DFT results

Crystal, Space group, Case, Theory, Result
SrCu2GeSe4, #152, -, DFT-r2SCAN, bulk modulus 52 GPa
intermetallic Ru2ZrAl, #225, (210)-oriented surface, DFT-r2SCAN, surface energy σ 2.42 J/m2
SnGeO4, #14, -, DFT-r2SCAN, ΔEf -1.81 eV per atom
SrCaAlTaO6, #82, "ion: Mn2+, site: Ca", "r2SCAN+U, scaled to measurement", Mn²⁺ emission energy (r2SCAN+U) 1.80 eV
tetragonal CsN3, -, (112)-oriented surface, r2SCAN+rVV10, surface energy σ 0.23 J/m2
BiNb18Sb10Te31, #156, -, r2SCAN+rVV10, bulk modulus 101 GPa
Y2O2Te, #164, -, r2SCAN+rVV10, calculated energy gap 1.01 eV
WSb2O6, #136, -, DFT-r2SCAN, magnetization M 0.00 Bohr magnetons per atom
Be4TiN4 (beryllium titanium nitride), #13, -, DFT-r2SCAN, volume 7.9 Å³/atom
PtZnGa, Pnma, -, r2SCAN+rVV10, magnetization M 0.00 Bohr magnetons per atom
Hf2Sb (hafnium antimonide), #139, (118)-oriented surface, DFT-r2SCAN, work function 3.91 eV
CdSnP2 chalcopyrite, -, -, DFT-r2SCAN, shear modulus μ 32 GPa; modulus of elasticity in tension 81 GPa
Cu(BF4)F2, #14, -, r2SCAN+rVV10, largest atomic magnetic moment 1.15 μB; net magnetization 0.00 T; energetic preference for ferromagnetism over the lowest-lying alternative ordering -96 meV per magnetic atom
Zr2NbTe2 (zirconium niobium telluride), #139, (001)-oriented surface, r2SCAN+rVV10, surface energy σ 0.24 J/m2
GaSbO4, #113, -, DFT-HSE06, calculated energy gap 3.09 eV
Ti8Sb6Se9S16, #1, -, r2SCAN+rVV10, density 4.22 g/cm^3; energy above the convex hull of competing phases 24 meV per atom; atomization energy per atom 4.34 eV per atom; DOS at EF 0.29 per eV per atom